DFT results

We ran r2SCAN+rVV10 on P42/nmc tetragonal Hf<sub>0.5</sub>Zr<sub>0.5</sub>O<sub>2</sub>:(Gd,F), Gd on 12.5% of cation sites, F on 6.25% of anion sites (stress-free, one quasi-random Hf14Zr14Gd4O60F4 cell) and found that its mean Born effective charge of Gd is 4.02 e, its mean Born effective charge of Hf is 5.23 e, its mean Born effective charge of Zr is 5.35 e, its mean Born effective charge of O is -2.63 e and its mean Born effective charge of F is -1.56 e. When the oxygen monovacancy (V_O) in indium gallium zinc oxide (ZnInGaO<sub>4</sub>) [R3m, rhombohedral] (ordered model, (1 Ga + 3 Zn)-coordinated O site, charge +2) is calculated with HSE06 (partly with r2SCAN force constants) + T-matrix (remark: not checked against measurements; the defect's scattering is probably a little low; a charged defect's resonance can depend on the cell's size; the real, disordered material conducts heat much less well; a lower structure may have been missed; this charge state may not be the stable one), the lowest resonant phonon-scattering frequency (sharp or broad, from the scattering phase shifts) is 2.4 THz.